otherwise H-covered Si(001)-2×1, with one As atom just under the site, reaction Ge2H6(g) → GeH3* + GeH3* (dissociative adsorption) at the two atoms of one dimer (bare Si and bare Si), 2.36 nm² cell by RPBE//r²SCAN+rVV10 (remark: r2SCAN+rVV10 missed its lab check on barriers) -> Ea from the adsorbed state 0.71 eV, ΔETS with reactants at infinite separation as reference 1.04 eV, reverse barrier 2.07 eV, energetic span of the reaction path (largest rise from any state to a later one) 1.04 eV
the gas-phase dissociation GeH2(py) → GeH(py) + H, py: pyridine by r²SCAN-D4//ωB97X-D3(BJ) (remark: not checked against measurements) -> bond strength (BDE, 0 K) 2.68 eV
short-circuited VN(111)/ZrO₂(001)/VN(111) capacitor with a polar Pca2_1 film and N-terminated electrodes, 8 cation layers, rock-salt VN strained to match the film, abrupt interfaces, single domain, polarization referenced to cubic fluorite by r²SCAN+rVV10 (remark: not checked against measurements; the electrode is strained by up to 5.0%; an electrode reconstructed) -> out-of-plane polarization change ΔPz from cubic fluorite to the film-center structure at zero field 63.2 μC/cm2, electric displacement field at the center of the film 64.5 μC/cm2, out-of-plane strain εzz in the middle of the film (vs. bulk at the same in-plane lattice constants) -0.7 %
N vacancy near the Si₃N₄-on-Si(001) interface after F addition to the defect, z = 0.1 Å into Si, with z = 0 at interface 1 by HSE (remark: one site in one model) -> net magnetic moment (spin only) in charge state 0 0.00 μ_B, d_min of the F atom (bond to Si, q = 0) 1.629 Å, net atomic charge on the F atom from IAO population analysis, charge state 0 -0.53 e